single adsorbed titanium atom on (111)-oriented platinum strained 3% in biaxial tension; transition-state theory on r²SCAN+rVV10 with PBEsol's prefactor (remark: not checked against measurements; the slab's magnetism may be an artefact; the prefactor is assumed, and may be tenfold off); rate per path of the adatom exchange mechanism with a surface-layer atom at 25 °C 1.4 s⁻¹; rate per path of the adatom exchange mechanism with a surface-layer atom at 100 °C 470 s⁻¹; rate per path of the adatom exchange mechanism with a surface-layer atom at 250 °C 340000 s⁻¹; rate per path of the adatom exchange mechanism with a surface-layer atom at 400 °C 1.3e+07 s⁻¹
α-cristobalite SiO2(101) slab with 4.9 single Si–OH groups per square nanometer of surface, reaction O-GaMe2* + N2O → O-GaMe(OMe)* + N2 (oxidant's insertion; following O-H* + GaMe3 → O-GaMe2* + CH4; the grafted Ga is bonded to one O and one OH of the surface), lateral cell size 1.63 nm²; RPBE//r²SCAN+rVV10 (remark: not checked against measurements); energy of adsorption of the unreacted species (exothermic taken as negative) 0.10 eV; final-state energy with the by-product desorbed, referenced to the isolated reactants -2.48 eV; energy of the adsorbed products relative to the separated reactants, prior to desorption -2.37 eV; desorption energy of the gaseous byproduct -0.10 eV
amorphous indium gallium zinc oxide with an atomic ratio of In:Ga:Zn = 3:2:1, O atom (bonded to 2 In and 2 Ga; 3.92 Å from the defect) at interstitial H (charge -1; as a hydroxyl; nearest metals Ga at 2.4 Å, Ga at 2.5 Å, In at 2.6 Å, In at 2.9 Å and Ga at 3.3 Å); HSE06 on r²SCAN geometries (remark: such values missed their lab check; a learned potential made the glass; metals trap two of the electrons, and in HSE06 such forms are almost never as stable as charge +1); ¹⁷O C_Q 2.69 MHz
interstitial H in amorphous In-Hf-Zn oxide (In:Hf:Zn = 3:1:2), 145-atom sample no. 6; HISS + transition-state theory with r²SCAN prefactors (remark: a learned potential made the glass; the activation energy is too high, to judge by measurements on In-Ga-Zn oxides; corrected for the glass's own relaxation); log D (base 10, D in cm²/s) for the +1 charge state at 100 °C -24.3; log D (base 10, D in cm²/s) for the +1 charge state at 200 °C -19.4; log D (base 10, D in cm²/s) for the +1 charge state at 300 °C -16.2; log D (base 10, D in cm²/s) for the +1 charge state at 400 °C -13.9